Calculated properties

| Crystal | Symmetry | System | Functional | Remark | Result |
|---|---|---|---|---|---|
| Al8Mo3 | C2/m, No. 12 | one extra Mo atom, on the Al sublattice, displacing the host Al, monoclinic cell with β = 101° | PBEsol + defect scattering theory | not checked against measurements; only the initial slope, as a whole at.% may add far less; may not be converged with the cell's size; less reliable, as a host atom has left its site | isotropic average of the dilute-limit defect resistivity per at.% 10900 μΩ cm per at.% |
| surface reaction Ti(CH3)Cl3* + AlH2* ⟶ Ti(CH3)Cl2* + AlH2Cl* on the Al-terminated Al3Ti(110) slab | - | - | rev-vdW-DF2 | this method missed its lab check | barrier height from the separately adsorbed reactants 0.36 eV |
| adsorbate-free Rh(111) | - | C atom (bonded to 3 H and N; one of 6 alike) of intact adsorbed Al(NMe2)3, adsorbate coverage of 1.01 per nm² | r²SCAN ΔSCF on r²SCAN+rVV10 geometries | its lab check passed, but had no case like this | C 1s core-level binding energy (CLBE, Fermi-level reference, aligned to one measured peak) 285.39 eV |
| gaseous Hf(NMe2)2(OiPr) | - | name: bis(dimethylamido)(isopropoxo)hafnium | G0W0@ωB97X-D3(BJ)//ωB97X-D3(BJ) | not checked against measurements | negative of the energy of occupied level 7 relative to vacuum, counted from the highest, degenerate levels grouped 12.8 eV; negative of the energy of occupied level 8 relative to vacuum, counted from the highest, degenerate levels grouped 13.0 eV; negative of the energy of occupied level 9 relative to vacuum, counted from the highest, degenerate levels grouped 13.5 eV; negative of the energy of occupied level 10 relative to vacuum, counted from the highest, degenerate levels grouped 13.7 eV; negative of the energy of occupied level 11 relative to vacuum, counted from the highest, degenerate levels grouped 14.8 eV; negative of the energy of occupied level 12 relative to vacuum, counted from the highest, degenerate levels grouped 15.2 eV |
| Hf0.5Zr0.5O2:Er (Pca2₁, 6.25% cation-site substitution, 1.56% of O sites vacant for charge balance) | - | (111) film with εxx = εyy = 0% in the film plane, one Hf15Zr15Er2O63 SQS supercell, homogeneous reversal via space group Pbcm, O atoms traversing the cation planes | HSE06 on r²SCAN+rVV10 geometries | not checked against measurements | ΔEsw (switching barrier) 177.0 meV per formula unit |
| [Ce(C2O4)2(H2O)5]⁰(aq) | - | capped square antiprismatic, singlet, ligand bound by 4 carboxyl O; ligand, in any protonation state: oxalate | ωB97M-V/SMD//B3LYP-D4 with no outer waters | - | smallest Ce–O_carboxyl WBI 0.60; largest Wiberg index of the Ce–O bonds to carboxyl donor atoms 0.65; lowest Ce–O(H2O) WBI 0.32; greatest Ce–Ow Wiberg index among the water ligands 0.35 |
| perovskite BaTiO3 with 4 Ba replaced by Pb in a supercell of 8 formula units | - | a single unstressed quasi-random cell | DFT (PBEsol) | not checked against measurements | formation energy relative to 0.5 perovskite BaTiO3 + 0.5 perovskite PbTiO3 10.3 meV per formula unit |
| 4H-SiC (P63mc) doped with zinc to 1.3×10²¹ cm⁻³ (2.78% of the carbon sites) | - | periodic neutral impurity centers of 3m symmetry, hexagonal site with a first shell of 4 Si, pristine r2SCAN lattice vectors, non-SOC calculation | HSE06 on r²SCAN geometries | not checked against measurements; another form is close in energy, and other methods may prefer it | calculated mean energy of the minority-spin Zn p level in the gap above the valence band edge 1.51 eV; calculated lower edge of the minority-spin Zn p in-gap level relative to the valence band maximum 1.44 eV; calculated top of the minority-spin Zn p impurity band in the band gap, measured from the valence band maximum 1.53 eV; fractional occupation of the minority-spin Zn p level within the gap 100 %; Zn weight of the minority-spin Zn p gap level 28 % |
| the reaction cyclo[CH(SiH)CHCHCHCH]* → cyclo[CH(Si)CHCHCHCH]* + H* on Si/Ti-terminated Ti5Si3(0001) | - | - | harmonic transition-state theory on rev-vdW-DF2 | this method missed its lab check on barriers; the program warned about an electronic state; the barrier may be too low, as DFT didn't follow the whole path; the barrier may be far too high, as the path may not begin at the reactant's lowest pose | log10 k_fwd (s⁻¹) at 200 °C 7.5; log10 k_fwd (s⁻¹) at 300 °C 8.6; log10 k_fwd (s⁻¹) at 400 °C 9.3; log10 of the reverse rate coefficient in s⁻¹ per surface site at 300 °C, for unit coverages of the reacting species 0.7 |
| O adsorbed as a single atom on CoAl(110) with Al/Co termination and 3.3 Al(CH3) units per nm² preadsorbed | - | simulation cell of 0.91 nm² in the surface plane | r²SCAN+rVV10//rev-vdW-DF2 | the same calculation in rev-vdW-DF2 missed its lab check on clean surfaces; the energy of spin polarization is rev-vdW-DF2's; the program warned about an electronic state; the slab's lower magnetic state isn't used | formation energy relative to H2O(g) and H2(g) -0.91 eV; change in E_ads with respect to the pristine surface (positive = less strongly bound) -0.07 eV |
| O-site N near the a-SiO2/a-InGaZnO4 interface | - | at a depth of 6.3 Å in amorphous InGaZnO4 from interface 2 | HSE06 hybrid DFT | one site in one model; the glass itself may hold the carrier; includes a wider rearrangement of the stack; this method missed its lab check | (+2/-1) charge transition level above the VBM of amorphous InGaZnO4 2.29 eV |
| alpha-Al2O3 | R-3c | Ta on Al's site, charge -1, spin 3/2, about C3 symmetry, nucleus: Al with 6 O at 1.79 to 2.01 Å, 3.24 Å from the atom with the most spin, mean of 3 alike | HSE06 hybrid DFT | - | ²⁷Al CQ -5.19 MHz; quadrupole asymmetry parameter 0.60; spin-up minus spin-down electron count in the atom's Voronoi cell 0.008 electrons; local s-channel spin population (PAW-sphere projection) 0.001 electrons; p-orbital spin population in the atom's PAW sphere 0.001 electrons; atomic d spin population ρd (PAW sphere) 0.002 electrons |